Simulation summary

S₃SeTiZr (#156), Cl(Se) center, 1-in-4 replacement
functional: DFT-LDA
computed gap between filled and empty levels: 0.000 eV